DFT results

[Boltzmann equation in r2SCAN+rVV10, with Mg's mass set to 200.6] HgMg2Se3 (#9), temperature: 300, mass of: Mg, mass: 200.6: 4-phonon to total scattering rate ratio τ_4ph⁻¹/τ_tot⁻¹ for heat-carrying modes with one element's mass rescaled (phonon BTE, r2SCAN, 300 K) = 34.5 %, κ-weighted median phonon MFP at 300 K with mass substitution on one element (Boltzmann transport, r2SCAN meta-GGA) = 35.6 nm, BTE-calculated LTC along the a axis at 300 K using r2SCAN with one element assigned a different mass = 1.69 W/(m K), b-axis lattice thermal conductivity at 300 K (BTE, r2SCAN) with the atomic mass of one element changed = 1.52 W/(m K), r²SCAN Boltzmann transport lattice thermal conductivity κ_lat along c at 300 K with an artificial mass for one element = 1.78 W/(m K)
[Boltzmann equation in r2SCAN, with Mg's mass set to 112.4] Cd2MgTe3 (#9), temperature: 300, mass of: Mg, mass: 112.4: 4-phonon to total scattering rate ratio τ_4ph⁻¹/τ_tot⁻¹ for heat-carrying modes with one element's mass rescaled (phonon BTE, r2SCAN, 300 K) = 24.9 %, κ-weighted median phonon MFP at 300 K with mass substitution on one element (Boltzmann transport, r2SCAN meta-GGA) = 154.5 nm, BTE-calculated LTC along the a axis at 300 K using r2SCAN with one element assigned a different mass = 5.15 W/(m K), b-axis lattice thermal conductivity at 300 K (BTE, r2SCAN) with the atomic mass of one element changed = 5.15 W/(m K), r²SCAN Boltzmann transport lattice thermal conductivity κ_lat along c at 300 K with an artificial mass for one element = 5.25 W/(m K)
[Boltzmann equation in r2SCAN, with Te's mass set to 32.1] ordered Cd0.8Zn0.2Te (#82), temperature: 300, mass of: Te, mass: 32.1: 4-phonon to total scattering rate ratio τ_4ph⁻¹/τ_tot⁻¹ for heat-carrying modes with one element's mass rescaled (phonon BTE, r2SCAN, 300 K) = 26.6 %, κ-weighted median phonon MFP at 300 K with mass substitution on one element (Boltzmann transport, r2SCAN meta-GGA) = 281.1 nm, BTE-calculated LTC along the a axis at 300 K using r2SCAN with one element assigned a different mass = 6.54 W/(m K), b-axis lattice thermal conductivity at 300 K (BTE, r2SCAN) with the atomic mass of one element changed = 6.54 W/(m K), r²SCAN Boltzmann transport lattice thermal conductivity κ_lat along c at 300 K with an artificial mass for one element = 5.96 W/(m K)
[Boltzmann equation in r2SCAN+rVV10, with Cd's mass set to 50] Mg2CdSe3 (Cc), temperature: 300, mass of: Cd, mass: 50.0: 4-phonon to total scattering rate ratio τ_4ph⁻¹/τ_tot⁻¹ for heat-carrying modes with one element's mass rescaled (phonon BTE, r2SCAN, 300 K) = 18.8 %, κ-weighted median phonon MFP at 300 K with mass substitution on one element (Boltzmann transport, r2SCAN meta-GGA) = 168.2 nm, BTE-calculated LTC along the a axis at 300 K using r2SCAN with one element assigned a different mass = 10.05 W/(m K), b-axis lattice thermal conductivity at 300 K (BTE, r2SCAN) with the atomic mass of one element changed = 9.29 W/(m K), r²SCAN Boltzmann transport lattice thermal conductivity κ_lat along c at 300 K with an artificial mass for one element = 9.71 W/(m K)